reduced-density amorphous InGaZnO4 (ρ = 4.75 g cm⁻³), Ga atom (bonded to 4 O; 3.94 Å from the defect) at an O vacancy holding two H (charge +2; as one H on metal and a hydroxyl; the missing O was bonded to 2 In, 1 Ga and 1 Zn; nearest metals Zn at 2.0 Å, Ga at 2.1 Å, In at 2.6 Å, In at 2.7 Å and Ga at 3.3 Å) / HSE06 on r²SCAN geometries (remark: such values missed their lab check; a learned potential made the glass) / ⁷¹Ga C_Q 10.6 MHz
amorphous Al2O3 surface with an OH density of 7.2 nm⁻², reaction O-H* + Mo(PhEt)2 → O-Mo(PhEt)(PhEt·H)* (Mo(PhEt)2 = bis(ethylbenzene)molybdenum) at a full inhibitor layer of acetylacetone (enol) (bound by Hacac + OH* → C5H7O2* + H2O; 3.6 per nm²), less one molecule per cell,, 1.11 nm² cell / rev-vdW-DF2//r²SCAN+rVV10 (remark: not checked against measurements; a lower path may exist; an unconfirmed saddle; crowded by its periodic images; one patch of a glass that a learned potential made; the slab has a lower form) / activation barrier from the adsorbed state 3.18 eV
the reaction Rh(acac)(CO)2(g) + 3/2 N2H4(g) → Rh(s) + 3 HCN(g) + 4 CO(g) + 5 H2(g), acac: acetylacetonate / ωB97M(2) with measured sublimation enthalpies (remark: the same calculation in ωB97M-V missed its lab check) / enthalpy change of the reaction at 298 K 5.09 eV
dissociation of adsorbed cyclo[CH(SiCl)CHCHCHCH] into cyclo[CH(Si)CHCHCHCH]* and Cl* on Ni/Si-terminated NiSi(111) / RPBE//rev-vdW-DF2 (remark: not checked against measurements) / energy of reaction with all species adsorbed separately -0.68 eV
single O atom inserted into amorphous Mo2C, in one cell, at the most stable site, with nearby atoms Mo 2.03, Mo 2.05, Mo 2.09, Mo 2.10 Å away / DFT-r2SCAN (remark: a learned potential made the glass) / wavenumber of the lowest of three localised oxygen modes in a rigid host 377 cm-1 / O local vibrational mode (LVM) frequency (middle of three, fixed host) 550 cm-1 / highest of the three local vibrational mode (LVM) frequencies of O in the frozen host 632 cm-1
TiN(001)/a-Ta2O5/TiN(001) stack with 5.2 additional O atoms per nm², interface 2 / DFT-HSE06 (remark: one small model of the interface; this method failed its lab check) / electron injection barrier from the gate Fermi level into the oxide conduction band 2.02 eV
clean Si0.75Ge0.25(001)-(2×1) surface of a layer commensurate with the silicon lattice (−1.0% in-plane strain), reaction P (adatom) + Si (top layer) → P (top layer) + Si (adatom) (an adatom's exchange into the top layer), 2.36 nm² cell / transition-state theory on RPBE//r²SCAN+rVV10 (remark: not checked against measurements; one random arrangement of the alloy) / log10 k (k in s⁻¹) at 400 °C 6.1 / log10 k (k in s⁻¹) at 600 °C 7.8 / log10 k (k in s⁻¹) at 800 °C 8.9 / log10 k (k in s⁻¹) at 1000 °C 9.6
Sb–Xe pair (neutral atoms, isolated), lowest electronic state found, relative to the separate atoms / scalar-relativistic LDA (remark: not checked against measurements) / V(r = 1.4 Å) 69.60 eV / V(r = 1.5 Å) 49.02 eV / V(r = 1.6 Å) 34.50 eV / V(r = 1.8 Å) 16.88 eV / V(r = 2 Å) 8.091 eV / V(r = 2.2 Å) 3.826 eV
AlMe3 adsorbed on bare Ru(10-10), coverage 1.09 per nm², intact / vdW-DF2 (remark: partly dissociated, with a bond stretched by over 18%; at best metastable, as a reacted form is lower in r2SCAN+rVV10) / shortest bond from adsorbate Al to surface Ru 2.58 Å
OH-terminated α-cristobalite SiO2(101) bearing 4.9 single Si–OH groups per square nanometer, surface O atom (bonded to H and Si, and to Y of the adsorbate; 0.1 Å above the adsorbate-free surface's top heavy atom) beside intact adsorbed Y(MeCp)3, coverage 0.61 per nm² / PBEsol ΔSCF on r²SCAN+rVV10 geometries (remark: its lab check passed, but had no case like this) / O 1s binding energy (referenced to the vacuum level of the adsorbate-free surface, calibrated to one measured line) 538.56 eV / ΔBE(O 1s) vs. the substrate peak 0.62 eV
interstitial metal impurity, In, in hydrogenated amorphous Si with 10 at.% H, charge +3, mean over cells' lowest sites / DFT-r2SCAN (remark: this method missed its lab check; a learned potential made the glass; charge or spin leaves the guest in some cells) / nearest-neighbor distance of In 2.67 Å
GaSb (space group #216), anti-phase boundary on the (110) plane, under 3% tensile strain along the plane's normal, counting the work against that constant stress / LDA on r²SCAN geometries (remark: not checked against measurements) / planar fault energy 172 mJ/m²
In replacing one Ge atom in isolated 1L puckered GeS / r²SCAN+rVV10 (remark: a lower bound, as the guest's own compounds aren't counted; not checked against measurements) / zero-charge defect formation energy, germanium-rich growth conditions, solid In as reference phase 0.07 eV / zero-charge defect formation energy, sulfur-rich growth conditions, solid In as reference phase -0.26 eV
single Ru adatom on the Mo_0.75Zn_0.25 top layer of Mo(110) / transition-state theory on r²SCAN+rVV10 (remark: not checked against measurements; the added element's arrangement is assumed; the prefactor is assumed, and may be tenfold off) / exchange rate per path with a surface atom at 25 °C 2e-05 s⁻¹ / exchange rate per path with a surface atom at 100 °C 0.051 s⁻¹ / exchange rate per path with a surface atom at 250 °C 380 s⁻¹ / exchange rate per path with a surface atom at 400 °C 54000 s⁻¹
gaseous GeCl3(NHtBu), name: (tert-butylamino)trichlorogermane / r²SCAN-D4//ωB97X-D3(BJ) (remark: not checked against measurements) / vertical ionization energy 9.09 eV / EA_ad 1.52 eV / vertical detachment energy of the anion 3.05 eV
CH2N on the Al/Sc-terminated (111) surface of Al3Sc / optB88-vdW//rev-vdW-DF2 (remark: the same calculation in rev-vdW-DF2 missed its lab check) / formation energy referenced to gas-phase CH4, NH3 and H2 0.66 eV
clean β-Si3N4(0001) surface, surface N atom (bonded to N and Si; 0.6 Å above the adsorbate-free surface's top heavy atom) beside reacted O3 (split into O (on Si) and O2 (on N and Si)), coverage 0.67 per nm² / r²SCAN ΔSCF on r²SCAN+rVV10 geometries (remark: its lab check passed, but had no case like this; the surface is metastable, as it has a lower form; other products may be lower) / N 1s XPS shift due to initial-state effects, measured from the substrate's own peak 2.19 eV
amorphous phase of In-Ga-Zn-O with 2:1:1 cation stoichiometry, In atom (bonded to 6 O; 3.71 Å from the defect) at an O vacancy (charge 0; the missing O was bonded to 2 In, 1 Ga and 1 Zn; nearest metals Ga at 1.7 Å, In at 2.0 Å, In at 2.2 Å, Zn at 2.2 Å and Zn at 3.1 Å) / HSE06 on r²SCAN geometries (remark: such values missed their lab check, which had only other elements; a learned potential made the glass; it may ionize in a larger cell) / ¹¹⁵In C_Q -282 MHz
H⁺ fragment ion production via e⁻ + V(O)H → VO + H⁺ + 2e⁻ in the gas phase / B2GP-PLYP-D3(BJ)//ωB97X-D3(BJ) (remark: not checked against measurements) / thermochemical onset at 0 K 15.97 eV
c-Ge (Fd-3m) containing 1.4×10²¹ C atoms per cm³ on lattice sites (3.12 at.%), periodic array of neutral dopants, at the undoped r2SCAN lattice, no spin-orbit coupling, conduction band edge taken at L / LAK on r²SCAN geometries (remark: the same calculation in HSE06 missed its lab check; other states lie between the host-like edges) / calculated doping-induced band gap change between the host-like band edges -0.132 eV
gas-phase reaction Co(acac)(C2H4)2 → Co(C2H4)2 + acac, acac: acetylacetonato / PBE0-D3(BJ) (remark: a ground state's spin is unsure) / shortest Co-O separation between the reactant's central atom and its leaving ligand 1.922 Å / d_max(Co-O) to the leaving ligand in the reactant 2.025 Å / total Mayer-Wiberg bond order to the leaving ligand 0.52 / Bader charge of the leaving ligand in the reactant -0.74 e / electronic dissociation energy to unrelaxed fragments 489 kJ mol⁻¹
amorphous In-Ga-Zn oxide (In:Ga:Zn = 3:1:2), O atom (bonded to 2 In and 1 Ga at 1.85 to 2.06 Å), defect-free, quenched sample 5 / LAK on r²SCAN geometries (remark: such values missed their lab check; a learned potential made the glass) / C_Q(¹⁷O) 5.42 MHz
iPr-amd adsorbed on Co(0001), iPr-amd: N,N'-diisopropylacetamidinate / optB88-vdW//rev-vdW-DF2 (remark: the same calculation in rev-vdW-DF2 missed its lab check) / formation energy referenced to gas-phase CH4, NH3 and H2 5.19 eV
single Sb atom on freestanding h-BN monolayer with a 21.8° tilt grain boundary of pentagon-heptagon (5-7) pairs containing B-B bonds, at the transition state for passing through / r²SCAN+rVV10 / height above the mid-plane of the sheet 0.21 Å / Bader charge of Sb 0.48 e / μ_Sb (Hirshfeld) 0.08 Bohr magnetons / total magnetisation 1 Bohr magnetons / shortest antimony–nitrogen distance 1.98 Å / shortest antimony–boron distance 2.04 Å
bixbyite In2O3 (space group #206), substitutional nitrogen impurity at the oxygen site next to hydrogen in an interstitial position (N_O–H_i), charge +1, spin 1/2, about C1 symmetry, nucleus: In with 5 O at 2.15 to 2.23 Å and 1 N at 2.19 Å, 2.19 Å from the atom with the most spin / r²SCAN on HSE06 geometries (remark: this charge is never the stable one; the sign means little, as η is near 1) / ¹¹⁵In nuclear quadrupole coupling constant 118 MHz
vanadium on Mo's site beside O on S's site in free-standing monolayer 2H-MoS2 / r²SCAN+rVV10 (remark: a lower bound, as the guest's own compounds aren't counted; not checked against measurements) / ΔE_f(q = 0) at the Mo-rich limit, with μ_V set by V(bcc) and μ_O by O2(g) -2.72 eV / ΔE_f(q = 0) at the S-rich limit, with μ_V set by V(bcc) and μ_O by O2(g) -4.10 eV
clean (110)-oriented RuAl surface, Br atom (bonded to 2 Ru of the surface) of reacted SiBr4 (split into BrSi (on Ru), 2 × Br (on Al and Ru) and Br (on Ru)), coverage 1.00 per nm² / r²SCAN on r²SCAN+rVV10 geometries (remark: other products may be lower) / ground-state QTAIM charge of Br -0.38 e / q_Bader(Br) with the core hole (hole charge included) 0.03 e / Bader electrons gained by the adsorbate upon core-hole creation (overestimates the charge transfer) 0.71
Cl⁺ fragment ion production via e⁻ + SiCl3 → SiCl2 + Cl⁺ + 2e⁻ in the gas phase / CCSD(T)//ωB97X-D3(BJ) (remark: not checked against measurements) / thermochemical onset at 0 K 15.67 eV
gaseous NbMe3, name: trimethylniobium / binary-encounter-Bethe (BEB) theory on Hartree-Fock orbitals with an ωB97M-V threshold (remark: not checked against measurements; Hartree-Fock's electronic state may differ from DFT's) / electron-impact total ionization cross section (TICS) at 8 eV 0.166 Å² / electron-impact total ionization cross section (TICS) at 10 eV 0.542 Å² / electron-impact total ionization cross section (TICS) at 12 eV 1.35 Å² / electron-impact total ionization cross section (TICS) at 15 eV 2.99 Å² / electron-impact total ionization cross section (TICS) at 20 eV 6.56 Å² / electron-impact total ionization cross section (TICS) at 30 eV 11.0 Å²
gaseous PCl2(NCO), name: dichloro(isocyanato)phosphine / ωB97M-V without VV10//ωB97X-D3(BJ) / permanent dipole moment (PDM) 0.69 D
fluorinated wz-ZnO(10-10), 11.9 F nm⁻², reaction Zn* + 2 F* + 2 CF3COOH(g) → Zn vacancy + Zn(CF3COO)2(g) + 2 HF(g) at a top Zn atom (originally bonded to 4 F and 1 O), 1.34 nm² cell / RPBE//r²SCAN+rVV10 (remark: r2SCAN+rVV10 missed its lab check on which materials etch; the surface is metastable, as it has a lower form) / overall reaction energy per atom removed 1.26 eV
W(110)/a-Al2O3/W(110) stack with 6.2 extra O atoms per nm², O atom (bonded to 3 W at 2.04 to 2.20 Å; 1.3 Å outside the electrode's outer plane) in a stack / r²SCAN ΔSCF (remark: atoms' shifts narrowly missed their lab check; one small model of the interface; the stack has a lower, rebuilt form; the oxide's binding energies are probably too high) / XPS binding energy of O 1s with respect to the Fermi level, calibrated to a single experimental line 530.74 eV